DFT results

| formula | space group | case | theory | result |
|---|---|---|---|---|
| Ti1 W7 | P2/m | zirconium substituting for titanium (Zr_Ti), 1 in 4 | r2SCAN meta-GGA | density of states within about 0.4 eV of the Fermi level 0.463 states/eV per atom |
| Nb1 O4 W1 | Cmmm | (010)-oriented surface, 14.1 Å film | DFT (PBE) | theoretical band gap 0.00 eV |
| GaGeTe | - | sheet | DFT (PBE) | ionization energy 4.88 eV |
| Cl1 H2 Sc1 | P6/mmm | (11-20)-oriented surface, 7.1 Å film | DFT (PBE) | ionization energy 5.42 eV |
| PtCuGaAs | P3m1 | (11-20) surface, 5.7 Å film | DFT (PBEsol) | mean distance to the nearest neighbour 2.429 Å; distance between the film's outermost nuclei 3.971 Å; shortest distance between two atoms 2.364 Å |
| ordered In0.5Al0.5N | Pna2_1 | (010)-oriented surface, 10.0 Å film | r2SCAN meta-GGA | mean distance to the nearest neighbour 1.915 Å; distance between the film's outermost nuclei 8.586 Å; shortest distance between two atoms 1.782 Å |
| As1 Ga1 In1 N1 | P3m1 | (11-20)-oriented surface, 7.5 Å film | DFT (PBEsol) | electron affinity 4.52 eV |
| CuAu-I-type GaSb0.5As0.5 | - | - | PET-OMat-S (machine-learned potential) | shear modulus (Hill average) 33.10 GPa; Young's modulus (Hill average) 81.70 GPa; energy of mixing from GaSb and GaAs in the F-43m structure 26.77 meV/atom; Poisson's ratio (Hill average) 0.234; longitudinal speed of sound in a polycrystal 4.285 km/s; transverse speed of sound in a polycrystal 2.525 km/s |